Computed values

[PET-OMAD-S (machine-learned potential)] AlInCO in P3m1, biaxial ε∥ = -2.4%, (0001) plane: energy relative to the unstrained cell = 12.88 meV/atom, mean in-plane stress, positive in tension = -6.620 GPa
[SevenNet-l3i5 (machine-learned potential)] CsRbGa6 in Cm, +1.8% shear strain between [010] and [100]: energy relative to the unstrained cell = 0.208 meV/atom, shear stress = 0.143 GPa
[PET-OMat-S (machine-learned potential)] EuZn2Ge2 in P4/nmm, +1.5% biaxial strain in the (110) plane: energy relative to the unstrained cell = 3.095 meV/atom, mean in-plane stress, positive in tension = 1.616 GPa
[GFN1-xTB (tight binding)] Al₃PAs₂ in P3m1, biaxial ε∥ = +0.5%, (112̄0) plane: energy relative to the unstrained cell = 0.436 meV/atom, mean in-plane stress, positive in tension = 0.638 GPa
[DFT (PBE)] AlB₇N₈ in Cm, biaxial ε∥ = +3%, (001) plane: energy relative to the unstrained cell = 28.30 meV/atom, mean in-plane stress, positive in tension = 22.39 GPa
[DFT (PBE)] Ge₄Si₃ in R3m, biaxial ε∥ = -2.4%, (0001) plane: energy relative to the unstrained cell = 15.04 meV/atom, mean in-plane stress, positive in tension = -4.693 GPa
[PET-OMat-S (machine-learned potential)] Mo₃WSeTe₇, 2D form, biaxially strained in plane by +1%: energy relative to the unstrained cell = 1.870 meV/atom, mean in-plane stress, positive in tension = 1.612 N/m
[DFT (PBE)] SiGe in P3m1, +3.6% uniaxial strain along [11-20], other dimensions held: energy relative to the unstrained cell = 12.86 meV/atom, uniaxial stress, positive in tension = 4.943 GPa
[GFN1-xTB (tight binding)] In4GaP3As2 in R3m, -2.4% biaxial strain in the (0001) plane: energy relative to the unstrained cell = 10.07 meV/atom, mean in-plane stress, positive in tension = -2.625 GPa
[SevenNet-0 (machine-learned potential)] Ni₃CoGe₂Si₂ in P4mm, uniaxial strain ε = -0.8% along [001]: energy relative to the unstrained cell = 0.697 meV/atom, uniaxial stress, positive in tension = -2.279 GPa
[GFN1-xTB (tight binding)] AlGaAs₂ in P3m1, biaxial ε∥ = +1%, (0001) plane: energy relative to the unstrained cell = 1.878 meV/atom, mean in-plane stress, positive in tension = 1.284 GPa
[PET-OMat-S (machine-learned potential)] stannite-type ZnCu₂GeTe₄, ε_biax = +2.4% in the (001) plane, all other strains zero: energy relative to the unstrained cell = 9.953 meV/atom, mean in-plane stress, positive in tension = 2.242 GPa
[WC] BiSbAs₂O₁₀ in P1̄, biaxial ε∥ = +2%, (100) plane: energy relative to the unstrained cell = 3.740 meV/atom, mean in-plane stress, positive in tension = 2.063 GPa
[DFT (PBEsol)] Al₃GaN₄ in Pm, biaxial ε∥ = +2.25%, (001) plane: energy relative to the unstrained cell = 13.00 meV/atom, mean in-plane stress, positive in tension = 8.570 GPa
[DFT (PBE)] monoclinic AlGaO₃, ε_biax = +3.6% in the (010) plane, all other strains zero: energy relative to the unstrained cell = 31.16 meV/atom, mean in-plane stress, positive in tension = 12.28 GPa
[PET-OMat-S (machine-learned potential)] TiVO4 in Pc, +2.25% biaxial strain in the (001) plane, other dimensions held: energy relative to the unstrained cell = 12.15 meV/atom, mean in-plane stress, positive in tension = 7.480 GPa
[PET-OMAD-S (machine-learned potential)] YScGaN3 in P3m1, -3% biaxial strain in the (0001) plane, other dimensions held: energy relative to the unstrained cell = 32.91 meV/atom, mean in-plane stress, positive in tension = -16.23 GPa
[DFT (PBE)] Zn₂HgMgS₄ in P3m1, biaxial ε∥ = +1.2%, (0001) plane: energy relative to the unstrained cell = 1.924 meV/atom, mean in-plane stress, positive in tension = 1.230 GPa
[GFN1-xTB (tight binding)] HfW₃S₈ in P6̄m2, biaxial ε∥ = -3%, (0001) plane: energy relative to the unstrained cell = 22.66 meV/atom, mean in-plane stress, positive in tension = -7.032 GPa
[r2SCAN+D3(BJ)] Se in Pmma, biaxial ε∥ = -1.5%, (001) plane (remark: doubtful): energy relative to the unstrained cell = 5.534 meV/atom
[PET-OMat-S (machine-learned potential)] BiBaO₂Cl in Cmcm, biaxial ε∥ = +2%, (001) plane: energy relative to the unstrained cell = 4.013 meV/atom, mean in-plane stress, positive in tension = 1.299 GPa
[DFT (r2SCAN)] SnO, sheet, -1.2% biaxial strain in its plane: energy relative to the unstrained cell = 2.930 meV/atom, mean in-plane stress, positive in tension = -1.130 N/m
[DFT (PBEsol)] MgNaP in P6₃mc, biaxial ε∥ = +2.25%, (0001) plane: energy relative to the unstrained cell = 9.241 meV/atom, mean in-plane stress, positive in tension = 2.505 GPa
[RPBE] SnSiO₄ in Cmmm, biaxial ε∥ = +2.4%, (010) plane: energy relative to the unstrained cell = 22.11 meV/atom, mean in-plane stress, positive in tension = 13.17 GPa